Simulation summary

Crystal; System; Functional; C-centred 2p character of the orbital holding the additional electron in the structurally relaxed anion [%]; O-centred 2p character of the orbital holding the additional electron in the structurally relaxed anion [%]; La-centred 5d character of the orbital holding the additional electron in the structurally relaxed anion [%]; Share of the attached electron's orbital in the relaxed anion not accounted for by the isolated atoms' occupied shells [%]; rms radius of the added electron's orbital at the anion equilibrium geometry [Å]
gaseous LaCl3(CO); name: carbonyltrichlorolanthanum; ωB97M-V//ωB97X-D3(BJ); 47; 21; 21; 8; 1.8